compound	space group	system	theory	remark	result
GaAlSb2	P-4m2, No. 115	Cr incorporated on the Al sublattice, an ordered alloy, with the pure elements as reservoirs	r²SCAN+rVV10 with HSE06 band edges	not checked against measurements	formation energy with Fermi level in mid gap 1.77 eV; most stable charge with Fermi level in mid gap 0.00 e
monoclinic arsenic telluride	-	Co incorporated on the As sublattice, on the 4i site with 6 Te neighbours at a mean 2.88 Å, with the pure elements as reservoirs	r²SCAN+rVV10 with HSE06 band edges	not checked against measurements	formation energy with Fermi level in mid gap -0.15 eV; most stable charge with Fermi level in mid gap 0.00 e
GaAl7N8	Cm, No. 8	vanadium incorporated on the Ga sublattice, an ordered alloy, with the pure elements as reservoirs	rev-vdW-DF2 with HSE06 band edges	not checked against measurements	formation energy with Fermi level in mid gap 0.45 eV; most stable charge with Fermi level in mid gap 1 e
MgZnSe2	P-4m2, No. 115	interstitial Al, an ordered alloy, with the pure elements as reservoirs	hybrid DFT (HSE06)	a lower state may be missing; not checked against measurements	formation energy with Fermi level in mid gap 1.85 eV; most stable charge with Fermi level in mid gap 3 e; formation energy with Fermi level at valence band top (charge +3) -2.56 eV; formation energy with Fermi level at valence band top (charge +1) 1.11 eV; formation energy with Fermi level at valence band top (charge 0) 3.75 eV; formation energy with Fermi level at valence band top (charge -1) 6.54 eV